DFT results

Task: estimate the DFT (r2SCAN) result for the Mo1 Ti1(001) surface (Cmmm, no. 65).
Answer: surface energy 2.6 J/m2

Q: What does r²SCAN+rVV10 give for Pm-3m ScPt3(111) on P63/mmc LiO(0001)?
A: The shortest distance across is 1.92 Å and the interface dipole is 2.01 eV.

Task: estimate the r²SCAN+rVV10 result for Fm-3m K2Te(111) on I-42d CuGaSe2(103), fit 2.
Answer: work of separation 0.462 J/m², shortest distance across 2.48 Å and interface dipole -1.71 eV

Task: estimate the r²SCAN+rVV10 with HSE06 band edges result for a vertical SrFI/SiH heterostructure of monolayers.
Answer: electron barrier from the lower sheet into the upper 0.866 eV